First-principles data

With LAK on r2SCAN geometries, we obtain for a Ga atom (bonded to 4 O; 3.52 Å from the defect) at an O vacancy holding two H (charge 0; as two H on metals; the missing O was bonded to 1 Ga and 3 Zn; nearest metals Zn at 2.0 Å, Zn at 2.1 Å, Ga at 2.6 Å, Zn at 2.8 Å and Zn at 3.3 Å) in amorphous In-Ga-Zn oxide (In:Ga:Zn = 1:3:6) (remark: such values missed their lab check; a learned potential made the glass) a ⁷¹Ga C_Q of -13.7 MHz.